{"compound": "AlRbSiO4", "space_group": "P6_3, hexagonal", "method": "GGA-PBE", "lattice constant a [Å]": 5.336, "lattice constant c [Å]": 8.905}